According to HSEsol, SnAl$_2$BeN$_4$ (space group Pmn2$_1$, #31) has a net magnetization of 0.00 μ_B/atom.
At the r²SCAN level, Cu2W4O11Te2 (space group Cmcm) shows a net magnetization of 0.00 μ_B/atom.